Q: What does r2SCAN+rVV10 give for an F atom (bonded to Ti of the surface; one of 2 alike) of reacted NF3 (split into N (on Si and Ti), F (on Si) and 2 × F (on Ti)) on bare C54-TiSi2(001) (coverage 0.64 per nm²) (remark: the thin slab distorts; the surface is metastable, as it has a lower form; other products may be lower)?
A: The F–Ti(surf) bond length is 1.80 Å and the height z (z = 0 at the top heavy atom of the adsorbate-free surface) is 1.9 Å.